Calculated properties

revPBE run on Nb1 S2 Se2 W1 [P-6m2, no. 187], neutral sulfur vacancy, periodic cell with 24 atoms (remark: doubtful: the average over energy may be far from the value at the Fermi level itself, and can even change the other way) finished: density of states within about 0.4 eV of the Fermi level = 0.477 states/eV per atom
r²SCAN run on (001)-oriented Ir1 Nb1 Si1 surface [Pnma, no. 62], 14.5-Å-thick slab finished: mean distance to the nearest neighbour = 2.484 Å, distance between the film's outermost nuclei = 13.07 Å, shortest distance between two atoms = 2.359 Å